Computed values

crystal, symmetry, case, theory, remark, result
BP, "F-43m, cubic", "Te solute atom at an P lattice site, coherent TB on (111),, twinned by rotation, not reflection, net charge +1", HSE06 on r2SCAN geometries (VASP), not checked against measurements; uncertain by about 0.005 eV from the potential step across the fault, "dopant segregation energy at the site closest to the fault plane, taken from the side of the polar fault with the lower dopant energy, negative values meaning segregation is favored -0.052 eV"
tetragonal (P42/nmc) ZrO2 with C on 6.25% of the cation sites, -, "stress-free, one quasi-random Zr30C2O64 cell", DFT-r2SCAN, "not checked against measurements; the tetragonal cell is distorted, and is tetragonal only on average", average high-frequency dielectric constant ε_∞ 4.88
TiN(100) (clean surface), -, "reaction BuPO3H2 → O2P(OH)Bu* + H* (by O-H scission, with the H going to the surface's N; BuPO3H2 = butylphosphonic acid), surface cell area 1.16 nm²", RPBE//r2SCAN+rVV10, not checked against measurements, ΔE_rxn (separated reactants → adsorbed products) -0.68 eV
the reaction RhO(MeCp)* → Rh(MeCp)* + O* on Rh(111), -, -, harmonic transition-state theory on r2SCAN+rVV10//rev-vdW-DF2, the same calculation in rev-vdW-DF2 missed its lab check on barriers; the slab's lower magnetic state isn't used, "log10(k_f/s⁻¹) at 200 °C 11.5; log10(k_f/s⁻¹) at 300 °C 11.8; log10(k_f/s⁻¹) at 400 °C 12.0; log10(k_rev/s⁻¹) at 300 °C, per site at unit coverages 9.0"